Calculations on CH₂CHCH* dissociation to CHCHCH* + H* on Si-terminated RhSi(011), a MnP-type structure indexed with b < a < c with RPBE//rev-vdW-DF2 yield an activation barrier from the adsorbed reactant of 0.80 eV.

With r2SCAN+rVV10//rev-vdW-DF2, we obtain for the surface reaction SiClF_ads → SiF_ads + Cl_ads on CoSi(100), Co/Si termination (remark: the same calculation in rev-vdW-DF2 missed its lab check; the saddle has no imaginary mode on a rigid slab; the slab's lower magnetic state isn't used) an activation barrier from the adsorbed reactant of 0.39 eV.